formula  space group  theory  result
YSbO₂S  P3m1, #156  RS-DDH  calculated lowest direct bandgap 3.386 eV
ZrTiTa₄Mo₆  C2/m, #12  r²SCAN  lattice parameter a 9.103 Å; unit cell dimension b 6.436 Å; c-axis length 7.237 Å; density ρ 11.88 g/cm^3; mean nearest-neighbor separation 2.774 Å; β (conventional cell) 108.4 deg
CdZnSSe  R3m, #160  PET-MAD-S 1.6 (machine-learned potential)  average κ_L at 300 K 10.30 W/m·K; lattice thermal conductivity perpendicular to the c axis at 300 K 10.75 W/m·K; κ_ph ∥ c at 300 K 9.397 W/m·K; directionally averaged lattice thermal conductivity at 300 K without isotope scattering 10.74 W/m·K
Ga₄AsSb₃  R3m, #160  GGA-PBEsol  density of states within about 0.2 eV of the Fermi energy 0.037 states/eV per atom